PBEsol run on Sc4RhPt2Zn (space group R-3m) finished: elastic constant C33 = 207.4 GPa, elastic constant C44 = 48.47 GPa, Poisson's ratio (Hill average) = 0.329, longitudinal speed of sound in a polycrystal = 4.742 km/s, transverse speed of sound in a polycrystal = 2.394 km/s, elastic Debye temperature = 309.8 K
r2SCAN run on Ga2V2O7(010) slab (space group C2/m), slab thickness = 12.8 Å finished: surface energy = 1.02 J/m²
WC run on Mn2AuN(11-20) slab (space group R-3m), slab thickness = 5.7 Å finished: density of states within about 0.2 eV of the Fermi level = 0.591 states/eV per atom, spin polarisation near the Fermi level = -12.61 %, largest spin moment on one atom = 3.165 μB
LDA run on NiAuIn4 (space group P4/mmm) finished: density of states within about 0.4 eV of the Fermi level = 0.403 states/eV per atom
EAM (force field) run on Fe2Pt2PdNi (space group Cm) finished: volume = 12.8 Å³ per atom
HSE06 run on Nb5Al(010) slab (space group Cmmm), slab thickness = 6.8 Å finished: computed band gap = 0.00 eV
TASK run on Ba2CdAsBi (space group Cmc21), (100) surface, 7.1 Å film finished: electron affinity = 2.12 eV
PBEsol run on Mg6Ga5Al (space group Immm) finished: volume = 18.5 Å³ per atom
r2SCAN run on BaPbTa15O32 (space group R3) finished: density of states within about 0.4 eV of the Fermi level = 0.160 states/eV per atom
HSE06 run on Co5Si3 (space group P63/mcm) finished: density of states within about 0.4 eV of the Fermi level = 0.272 states/eV per atom, spin polarisation near the Fermi level = -48.52 %, largest spin moment on one atom = 1.563 μB
SevenNet-l3i5 (machine-learned potential) run on V8Mo4Cr (space group C2/m) (remark: without LO-TO splitting) finished: top optical phonon = 235 cm⁻¹
PBEsol run on Y2InN(001) slab (space group Cmcm), slab thickness = 7.2 Å finished: work function = 3.10 eV
HSE12 run on SnSi3 (space group P3m1), neutral Si vacancy (V_{Si}) (site 4 of 9), supercell of 36 atoms finished: density of states within about 0.4 eV of the Fermi level = 0.170 states/eV per atom
PBEsol run on ilmenite-type ZnTiO3 (space group R-3), Ag on the Ti site (Ag_{Ti}), on 1 of 8 sublattice sites finished: net spin moment of the cell = 1 μB, largest spin moment on one atom = 0.334 μB
PBEsol run on NiV2O6 (space group C2/c), neutral O interstitial, 36-atom cell finished: net spin moment of the cell = 8 μB, largest spin moment on one atom = 1.497 μB
r2SCAN run on RuNiCu2Al4 (space group Amm2), Zn on the Al site (Zn_{Al}) (site 1 of 2), on 1 of 16 sublattice sites finished: lattice constant a = 3.024 Å, lattice constant b = 5.737 Å, lattice constant c = 11.69 Å, mean distance from the doped site to its 14 nearest neighbours = 2.718 Å, change in volume per atom = -0.060 %